When hexagonal hafnium iron silicide Hf₂Fe₃Si (space group P6₃/mmc) is calculated with DFT-r2SCAN, the mean interband ε2 from 800 to 2500 nm is 41. We ran r2SCAN+rVV10 on trigonal iron thorium iodide FeThI (space group P3̄m1) and found that its nearest neighbours (Fe–Fe) is 2.41 Å, its nearest neighbours (Fe–Th) is 2.93 Å and its nearest neighbours (Th–I) is 3.32 Å.